RPBE//r2SCAN+rVV10 predicts that the etch step H2O2(g) → H2O (near the surface, with no covalent bond to it) + O (on the site's own Si and its neighbour Si), with the surface's Si-Si parted (the first reaction of H2O2 near the Si-Si back bond of (*Si)(*SiH)2Si(OH)) on Si(110) surface with each topmost Si atom bonded to one H atom (simulation cell of 1.25 nm²) (remark: not checked against measurements) has an energy of adsorption before reaction (negative = favourable) of -0.03 eV and a product energy relative to the separated reactants of -4.34 eV. RPBE//r2SCAN+rVV10 predicts that the etch step (*O)2SiF2 + H(g) → (*O)SiHF2 + *O• (H• breaking the Si-O back bond, from the Si side) on amorphous SiO2 with 4.1 F per nm² (at a site with one Si that starts bonded to F at 1.56, F at 1.58, O at 1.60 and O at 1.61 Å, whose 1.60 Å bond breaks, 1.45 nm² cell) (remark: not checked against measurements; one patch of a glass that a learned potential made; one site of one small amorphous model; the surface is metastable, as it has a lower form) has an energy of adsorption before reaction (negative = favourable) of 0.06 eV and a product energy relative to the separated reactants of 1.60 eV.